Calculated properties

| Crystal | Case | Method | Remark | Quadrupole coupling constant C_Q(²⁷Al) [MHz] | Integrated spin magnetization in the atom's Voronoi volume [electrons] |
|---|---|---|---|---|---|
| 2H-AlN | Zr_Al-Va_N pair, charge -1, spin 1/2, about Cs symmetry, nucleus: Al with 3 N at 1.91 to 1.95 Å, 2.75 Å from the atom with the most spin | r²SCAN on HSE06 geometries | - | -7.83 | 0.055 |
| corundum (Al₂O₃) | Ge_Al-Hf_Al pair, charge +1, spin 1/2, about C3 symmetry, nucleus: Al with 6 O at 1.83 to 1.98 Å, 3.4 Å from the atom with the most spin, mean of 3 alike | PBEsol on HSE06 geometries | this charge is never the stable one | 2.76 | 0.003 |